Crystal; Space group; Case; Functional; Remark; Result
Al2CrN3; Cmc21; -; GGA-PBEsol; the magnetic order is undecided; "maximum local moment m_max 2.17 μB; saturation magnetization 0.54 T; absolute spin polarisation at the Fermi level 98 %; energy of the lowest non-ferromagnetic order relative to the ferromagnetic state 0.0 meV per magnetic atom"
Se2Te; C2; -; Boltzmann equation in r²SCAN+rVV10; -; "off-diagonal share of the lattice thermal conductivity at room temperature from r2SCAN Boltzmann transport 1.89 %; ratio of largest to smallest principal lattice thermal conductivity at room temperature from the phonon Boltzmann equation at the r²SCAN level 3.31; lowest principal lattice thermal conductivity at room temperature from the phonon Boltzmann equation with r2SCAN force constants 1.11 W m⁻¹ K⁻¹; r2SCAN Boltzmann-equation mean phonon linewidth relative to frequency at room temperature 2.09 %; average lattice thermal conductivity at room temperature from the Boltzmann transport equation with r2SCAN 2.11 W m⁻¹ K⁻¹"
LiFe2Rh3O8; P4332; temperature: 300, grain: 50; Boltzmann equation in PET-OMat, on a structure that the potential relaxed and DFT didn't; -; "proportion of lattice thermal conductivity due to interband phonon tunnelling at room temperature (Boltzmann transport, machine-learned interatomic potential) 3.15 %; fraction of the scattering of heat-carrying phonons arising from four-phonon (4ph) processes at room temperature in a Boltzmann transport calculation with a machine learning interatomic potential (MLIP) 3.0 %; MLIP-BTE mean free path Λ50 at 50% thermal conductivity accumulation at room temperature 144.4 nm; lattice contribution to the a-axis thermal conductivity at room temperature (MLFF + BTE) 13.58 W m⁻¹ K⁻¹; bb component of the lattice thermal conductivity tensor at room temperature (BTE with MLIP force constants) 13.58 W m⁻¹ K⁻¹; lattice thermal conductivity along the c axis at room temperature (BTE, MLIP) 13.58 W m⁻¹ K⁻¹"
BiHf3; Pm-3n; -; r²SCAN+rVV10; -; ΔEf -0.08 eV atom⁻¹
H4MgNiSr; P2_13; -; r²SCAN with the gap of HSE06, with independent particles; -; "film extinction coefficient at 193 nm 0.53; n_film(193 nm) 1.93"
zircon-type tantalum borate; -; -; r²SCAN; -; "direction-averaged CLTE at room temperature (full QHA with r2SCAN) 3.1 ppm/°C; proportion of the positive part of the thermal expansion coefficient α at room temperature cancelled by phonons with Grüneisen parameter γ < 0, from the r2SCAN functional 2 %; phonon thermal conductivity divided by linear expansion coefficient at room temperature from r2SCAN 14.98 MW/m"
Al3Cu9Ge; P-42m; -; r²SCAN, for the best-conducting or the mean polarisation; -; lowest plasmon excitation energy (polarization-averaged or polarized along the best-conducting direction) 16.25 eV
Ga2SSi; I-42d; -; r²SCAN; -; ΔEf -0.34 eV atom⁻¹
YTc2Ge2; I4/mmm; -; r²SCAN; -; "shear modulus μ 29 GPa; Young's modulus 82 GPa"
Co3FeNb2Sb3; Imm2; -; r²SCAN; -; "maximum local moment m_max 3.17 μB; saturation magnetization 0.00 T; energy of the lowest non-ferromagnetic order relative to the ferromagnetic state -4 meV per magnetic atom"
CaPb4Se5; P4/nmm; -; r²SCAN+rVV10; -; average volume per atom 28.4 A^3/atom
AlBiS4Zn; P4/nnc; -; r²SCAN+rVV10; -; "D_calc 4.78 g cm⁻³; decomposition energy ΔEd (compound minus competing phases) 132 meV per atom; cohesive energy of the solid 3.68 eV atom⁻¹"
AgCu2O12Pb2V3; I4_1/acd; temperature: 300; Boltzmann equation in PET-OMat, on a structure that the potential relaxed and DFT didn't; -; "direction-averaged lattice thermal conductivity at room temperature from the phonon BTE with a machine-learning interatomic potential 0.80 W m⁻¹ K⁻¹; MLIP-BTE lattice thermal conductivity κL in the best-conducting direction at room temperature 0.90 W m⁻¹ K⁻¹; lattice thermal conductivity along the least conductive direction at room temperature (BTE, machine-learned potential) 0.62 W m⁻¹ K⁻¹; lattice thermal conductivity anisotropy ratio κ_max/κ_min at room temperature (BTE, machine-learned potential) 1.44; average isotopically pure lattice thermal conductivity at room temperature (BTE, machine-learning potential) 0.80 W m⁻¹ K⁻¹; avg. phonon linewidth/frequency (300 K, BTE, ML potential) 7.91 %"
CCa6OSb2; Fm-3m; -; r²SCAN with the gap of HSE06, with independent particles; -; "film extinction coefficient at 365 nm 2.05; n_film(365 nm) 3.15"
MoNd2O6; C2/c; -; r²SCAN; -; average volume per atom 14.0 A^3/atom
Al2As5CuSi2; C2; -; r²SCAN; -; K0 80 GPa
SrTe3Y2; Immm; -; r²SCAN; -; absolute reflectance anisotropy between polarizations at 555 nm 4 points
PbTl; P6_3/mmc; -; r²SCAN; -; "D_calc 11.17 g cm⁻³; decomposition energy ΔEd (compound minus competing phases) 19 meV per atom; cohesive energy of the solid 2.45 eV atom⁻¹; DOS(EF) 0.52 per eV per atom"
GeSeS; Pnna; -; vdW-DF-cx; -; net spin moment 0.00 Bohr magnetons per atom
BBeNZr2; R-3m; -; phonons alone in r²SCAN, at 300 K; -; electron mean free path λ at room temperature (r2SCAN) 21.4 nm
CuAl2-type NiTa2(111) slab; -; treated as non-magnetic; r²SCAN; -; E_surf 2.95 J m-2
AlCl2H2IS; P2_1; -; r²SCAN+rVV10; -; K0 9 GPa
In4LiSe5; P-3m1; -; r²SCAN; -; average volume per atom 29.0 A^3/atom
NaAgGaAlO4; P2/m; -; r²SCAN+rVV10; -; K0 157 GPa
LuHfPt2SnBi; P-4m2; -; r²SCAN; -; ΔEf -1.07 eV atom⁻¹
La4Nb4O15Ti; R-3c; wavelength: 633, thickness: 10; r²SCAN; -; "lowest of the three principal plasma energies 1.93 eV; principal plasma energy ratio ħω_p,mid/ħω_p,max 1; reflectivity at 633 nm 25 %; plasmonic quality factor −ε1/ε2 at 633 nm 0.07; L* 46; CIE a* 16"
Bi4O13Si3Sr; P6_3; temperature: 300; r²SCAN; -; "highest principal lattice thermal conductivity (LTC) at room temperature from an r2SCAN phonon BTE calculation 1.00 W m⁻¹ K⁻¹; lattice contribution to the thermal conductivity at room temperature (directional average, single isotope per element, r2SCAN + BTE) 0.94 W m⁻¹ K⁻¹; proportion of heat-carrying phonon scattering due to four-phonon interactions in an r2SCAN BTE calculation at room temperature 19.9 %; κ-weighted median phonon MFP (r2SCAN, BTE, 300 K) 6.4 nm; κL along a at room temperature (BTE, r2SCAN) 1.00 W m⁻¹ K⁻¹; r2SCAN lattice thermal conductivity κL in the b direction at room temperature from the phonon Boltzmann equation 1.00 W m⁻¹ K⁻¹"
Au2CdPd3; Cmmm; -; r²SCAN; -; "shear modulus μ 41 GPa; Young's modulus 114 GPa"
Au4O5W; I4; -; r²SCAN+U; with spin-orbit coupling; decomposition energy ΔEd (compound minus competing phases) 151 meV per atom
LiPd2Cu2; R-3m; -; r²SCAN; -; average volume per atom 12.8 A^3/atom
NaLiBaGaAlO2N2; P2/m; -; r²SCAN; -; average volume per atom 12.8 A^3/atom
AlGeN3Zn; C222_1; -; r²SCAN; -; net spin moment 0.00 Bohr magnetons per atom